Computed values

PBE run on rhombohedral ordered Sc0.25Al0.5Ga0.25N (R-3m, rhombohedral) finished: calculated band gap = 1.26 eV
MS2 run on rhombohedral NaNGeO (R3m, rhombohedral) finished: calculated band gap = 0.74 eV
HSEsol run on MgO (Fm-3m), at 3 GPa finished: calculated band gap = 6.60 eV; vs observed: MgO (rock-salt, Fm-3m) at ambient pressure: band gap 7.8 eV (approximate)
PBE run on Au2S (Pn-3m) finished: calculated band gap = 2.01 eV
PBE run on ZnO (F-43m), -1.5% uniaxial strain along [111] finished: calculated band gap = 0.70 eV; vs observed: unstrained ZnO (zinc blende, F-43m): band gap 3.27 eV
GW (G₀W₀@PBE) run on cubic BAs (F-43m), at 7.5 GPa finished: calculated band gap = 1.73 eV; vs observed: BAs (cubic, F-43m) at ambient pressure: band gap 1.81 eV
HSE06 run on NaAsCO (R3m) finished: calculated band gap = 3.65 eV
PBE0 run on half-Heusler LuNiSb (F-43m) finished: calculated band gap = 1.11 eV
PBEsol run on CrB-type calcium monosilicide (Cmcm, orthorhombic), pressurized to 8 GPa finished: calculated band gap = 0.00 eV
GW (G₀W₀@PBE) run on 2H-SnS2 (P-3m1) finished: calculated band gap = 1.96 eV; vs observed: band gap 2.21 eV (CdI2 type, single crystal, 300 K, indirect, allowed transitions, optical absorption)
HSE06 run on tetragonal ordered Ge0.25Si0.75 (P-4m2, tetragonal), shear strain of +3% between the [110] and [001] directions finished: calculated band gap = 0.86 eV
r2SCAN run on tetragonal ZrTaC2 (P4/mmm, tetragonal) finished: calculated band gap = 0.00 eV